crystal & symmetry & system & theory & remark & result \\
\hline
ZrSn$_{2}$S$_{4}$Se$_{2}$ & #8 & uniaxial [010] strain of +1.6% & rev-vdW-DF2 & - & energy relative to the unstrained cell 1.901 meV/atom; uniaxial stress, positive in tension 1.588 GPa \\
Ni5CuSb2 & R-3m & R-3m order with 50% unlike pairs & optPBE-vdW & doubtful: it includes the strain energy of another functional's geometry & energy relative to the R-3m order with 100% unlike pairs 88.16 meV/atom \\
HfVCo$_{2}$B$_{6}$ & #12 & - & MACE-MPA-0 (machine-learned potential) & - & bulk modulus 291 GPa \\
ZrPt$_{3}$Se$_{6}$Te$_{2}$ & #156 & - & SCAN+rVV10 & - & formation energy -0.75 eV per atom \\